Calculated properties

r2SCAN on HSE06 geometries run on AlN, arsenic substituting for nitrogen (As(N)), charge +3, spin 1/2, about C1 symmetry, nucleus: Al with 3 N at 1.83 to 1.87 Å and 1 As at 2.28 Å, 2.28 Å from the atom with the most spin finished: quadrupole coupling eQVzz/h of ²⁷Al = 11.0 MHz, net spin on the atom (in its Voronoi cell) = 0.001 electrons
DFT-HSE06 run on alpha-Al₂O₃ (No. 167), copper substituting for aluminum (Cu(Al)), charge 0, spin 1, about C3 symmetry, nucleus: Al with 6 O at 1.86 to 1.97 Å, 2.64 Å from the atom with the most spin finished: quadrupole coupling eQVzz/h of ²⁷Al = 2.42 MHz, field-gradient asymmetry η = 0.00, net spin on the atom (in its Voronoi cell) = -0.004 electrons, net s spin on the atom (in its PAW sphere) = -0.001 electrons, net p spin on the atom (in its PAW sphere) = -0.002 electrons, net d spin on the atom (in its PAW sphere) = -0.001 electrons